{"compound": "AlHCp adsorbed on Al/Ru-terminated RuAl(110)", "method": "rev-vdW-DF2", "remark": "an adsorbate's ring lies on the surface, and has nearly left its metal; some starts fell apart, so it may be short-lived", "internal Al-H bond length of the adsorbate [angstrom]": 1.95}